Computed values

r2SCAN meta-GGA predicts that tetragonal Cd6SeTe5 (P-4m2) (remark: doubtful) has a Tr(κL)/3 at 300 K of 4.644 W/m·K, a basal-plane (⊥ c) lattice thermal conductivity at T = 300 K of 4.838 W/m·K, a c-axis component of the lattice thermal conductivity tensor at 300 K of 4.255 W/m·K and an average lattice thermal conductivity of the isotopically pure crystal at 300 K of 4.709 W/m·K.